Calculated properties

AgAuS2 (P21/c), neutral Ag vacancy, 32-atom cell, from the pure elements / hybrid DFT (HSE06) (remark: doubtful: it includes the strain energy of another functional's geometry) / formation energy E_f 1.43 eV
La6Ir2CoAu (R3), Li dopant on an Au site, 1-in-4 replacement / optB88-vdW (remark: doubtful: it includes the strain energy of another functional's geometry) / substitution energy 1.79 eV
Y2NbIr3 (P63/mmc), Sc dopant on a Nb site, 1-in-6 replacement / hybrid DFT (HSE06) / N(E) within ~0.4 eV of E_F 0.487 states/eV per atom
SrPuO4 (R-3m), P dopant on an O site (4-fold site), 1-in-16 replacement / r2SCAN+SOC (remark: doubtful) / N(E) within ~0.4 eV of E_F 0.379 states/eV per atom
Co2AlSi (P21) / DFT (LDA) (remark: doubtful: it includes the strain energy of another functional's geometry) / excess enthalpy over a mechanical mixture of P213 CoSi and P213 CoAl -22.98 meV atom⁻¹
MgNi4Ga3 (R-3m), (10-10) surface, 3.6 Å film / DFT (LDA) / work function 4.10 eV
(11-20)-oriented Mn2Fe5Co surface (R3m), d_slab = 6.0 Å / DFT (r2SCAN) / net magnetic moment μ 2.96 Bohr magnetons per atom
Ti3W2Zn (P4/mmm) / DFT (PBEsol) / N(E) within ~0.2 eV of E_F 1.171 states/eV per atom
SrNiSiN (P4/nmm) / DFT (PBEsol) / E_f -0.88 eV per atom
(100)-oriented Rb2PdH4 surface (P42/mnm), d_slab = 11.6 Å / r2SCAN+D3(BJ) / valence band maximum below the vacuum level 4.53 eV
Ba3PdO4 (I4/mmm) / hybrid DFT (HSE06) (remark: doubtful: it includes the strain energy of another functional's geometry) / E_f -2.14 eV per atom
AuAl (P-31m) / r2SCAN+SOC / N(E) within ~0.4 eV of E_F 0.195 states/eV per atom
(100)-oriented Sc5GeTe5 surface (C2/m), d_slab = 18.1 Å / SG4 / work function 3.92 eV
ZrGeO4 (I41/a), Si dopant on a Ge site, x_Si = 25% / hybrid DFT (HSE06) / calculated widest band gap in the vicinity of the Fermi level 5.793 eV / calculated energy of the lowest unoccupied state relative to the highest occupied state 5.793 eV
MnCo2Ge (Fm-3m), Cu substituting for Co, 1 in 16 / r2SCAN+rVV10 / N(E) within ~0.4 eV of E_F 0.305 states/eV per atom / spin polarisation near the Fermi level 63.28 % / total magnetic moment per cell 42.03 Bohr magnetons / largest atomic spin magnetic moment 3.346 Bohr magnetons
(010)-oriented Rb2LiVS4 surface (Fddd), d_slab = 6.5 Å / HISS / calculated E_g 3.22 eV
Cs2PbBr4 (C2/m) / hybrid DFT (HSE06) / unit cell dimension a 14.36 angstrom / length of lattice vector b 4.654 angstrom / unit-cell parameter c 9.600 angstrom / ρ_calc 4.538 g cm⁻³ / mean nearest-neighbour distance 3.228 angstrom / angle β between the conventional lattice vectors a and c 115.3 °
Ti3Mo5 (C2/m) / DFT (PBEsol) / N(E) within ~0.2 eV of E_F 1.056 states/eV per atom / Hill shear modulus 62.06 GPa / VRH Young's modulus 169.5 GPa / Hill-averaged Poisson ratio 0.366 / isotropic aggregate V_P 5.894 km s⁻¹ / shear sound speed (polycrystalline) 2.713 km s⁻¹
YRh3P (I4mm), Co dopant on a Rh site (12-fold site), 1-in-15 replacement / hybrid DFT (HSE06) / substitution energy 1.74 eV
LaScNi2Sn2 (C2/m) / TM / N(E) within ~0.4 eV of E_F 0.603 states/eV per atom
HfNb2TiO8 (Cmm2), (010) surface, 10.1 Å film / DFT (r2SCAN) / valence band maximum below the vacuum level 4.00 eV
TaMn2Si (Fm-3m) / HSE12 (remark: doubtful: the cells may be in different spin or electronic states, so their differences needn't come from the stated change) / N(E) within ~0.4 eV of E_F 0.390 states/eV per atom / largest atomic spin magnetic moment 0.818 Bohr magnetons
K6H4ClF (C2/m) / HISS / CBM effective mass 0.54 m0
(11-20)-oriented NaMgCuF6 surface (P312), d_slab = 5.1 Å / hybrid DFT (HSE06) / slab thickness d between the centres of the outermost atoms 4.563 angstrom
Sc5InAl2 (I4/mcm) / hybrid DFT (HSE06) / N(E) within ~0.4 eV of E_F 0.636 states/eV per atom
(010)-oriented BaCuSn surface (C2/m), d_slab = 8.7 Å / r2SCAN+SOC / N(E) within ~0.2 eV of E_F 0.412 states/eV per atom
CeNi9Si2 (I41/amd), neutral Ni antisite on the Si site, 24-atom simulation cell, with respect to the elemental phases / DFT (PBEsol) / formation energy E_f 2.43 eV
Ti3Ta2NbRu6 (Fmm2), vanadium dopant on a Ti site (site 3 of 3), 1-in-6 replacement / DFT (r2SCAN) / unit cell dimension a 6.206 angstrom / length of lattice vector b 6.208 angstrom / unit-cell parameter c 18.76 angstrom / average distance from the dopant site to its 8 nearest neighbors 2.727 angstrom / relative change in volume per atom -0.205 %
Pd3Te2 (Cmcm), Pt dopant on a Pd site (9-fold site), x_Pt = 5.56% / hybrid DFT (HSE06) / N(E) within ~0.4 eV of E_F 0.414 states/eV per atom
hexagonal PtSn / WC / N(E) within ~0.4 eV of E_F 0.381 states/eV per atom
(010)-oriented BaCuBiSe3 surface (P21/m), d_slab = 8.3 Å / HSEsol / valence band maximum below the vacuum level 4.95 eV
(110)-oriented L21 ZrCo2Al surface, d_slab = 8.5 Å / DFT (LDA) (remark: doubtful: it includes the strain energy of another functional's geometry) / γ_surf 2.22 J/m2